First-principles data

crystal & system & method & remark & result \\
\hline
reaction PhEt* → cyclo[C(CHCH3)CHCHCHCHCH]* + H* on Ru(0001) & PhEt: ethylbenzene & r²SCAN+rVV10//rev-vdW-DF2 & the same calculation in rev-vdW-DF2 missed its lab check & activation energy (E$_a$) relative to the adsorbed reactant state 0.13 eV; transition-state energy relative to the gas-phase reactant -2.91 eV \\
loss of one Br atom from adsorbed MoOBr$_2$ to the Mo(111) surface, leaving MoOBr* and Br* & - & RPBE//rev-vdW-DF2 & the saddle has no imaginary mode on a rigid slab & activation energy (E$_a$) relative to the adsorbed reactant state 0.12 eV \\